Q: What does r²SCAN+rVV10 give for a surface Ru atom (bonded to H and 9 Ru; level with the adsorbate-free surface's top heavy atom) beside the adsorbed product of the step Ru(EtCp)2 → Ru(EtCp)* + EtCp* on bare Ru(0001) (coverage 0.99 per nm²) (remark: the product may have lower forms)?
A: The bonded Ru–H distance is 1.92 Å, the shortest Ru–Ru bond is 2.56 Å and the length of the longest ruthenium–ruthenium bond is 2.75 Å.